First-principles data

[hybrid DFT (HSE06)] BaSrCa2Te8 (barium strontium calcium telluride) (#89): energy of mixing from BaCaTe4 and SrCaTe4 in the P4/nbm structure = 2.478 meV/atom